First-principles data

Ni3Ga in I4/mmm by r2SCAN meta-GGA => volume per atom 11.1 Å3/atom
Au₃Cu₂ in P3̄m1, No. 164, +3.6% strain applied along the [112̄0] axis by r2SCAN meta-GGA => unit cell dimension a 4.193 Å, c-axis lattice parameter 5.244 Å, density 14.50 g/cm^3, average nearest-neighbor distance 2.592 Å, shortest bond length from Au to its first coordination sphere 2.591 Å, longest Au bond length in the first coordination shell 3.165 Å